crystal  space group  method  spontaneous weak-ferromagnetic magnetisation μ_0M [mT]
orthorhombic FeSbO$_{3}$  Pnma  r²SCAN+U  8.5